Calculated properties

crystal; case; method; remark; result
bare Ga2O3(010) in its β phase; ordered monolayer of the alcohol C4H10O (R-OH → RO* + H*, R = butyl, H* on a surface anion); optB88-vdW on rev-vdW-DF2 geometries; "this kind of calculation missed its lab check; at one density or more, includes a rearrangement of the surface"; coverage Γ of lowest E per molecule (tested at 1.46, 2.91 and 4.37) 1.46 molecules/nm²
unpassivated (10-10) face of wurtzite ZnO; ordered monolayer of the amine C4H11N (R-NH2 → RNH2*, R = butyl); optB88-vdW on rev-vdW-DF2 geometries; this kind of calculation missed its lab check; coverage Γ of lowest E per molecule (tested at 2.98, 3.98 and 4.47) 2.98 molecules/nm²